Task: estimate the r²SCAN + dilute-defect thermodynamics result for Ru2Si (space group Pnma, no. 62) (0.2 at.% excess Si) (remark: this method missed its lab check on diffusion in compounds; a lower path may exist).
Answer: Arrhenius activation energy of Db for the Ru antisite-vacancy pair at 300 °C, including defect formation and migration 8.61 eV, Arrhenius activation energy of Db for the Si antisite-vacancy pair at 300 °C, including defect formation and migration 2.12 eV, effective activation energy for divacancy-mediated diffusion along the b axis at 300 °C (formation + migration) 5.87 eV and effective activation energy for diffusion via Si interstitials along the b axis at 300 °C (formation + migration) 3.06 eV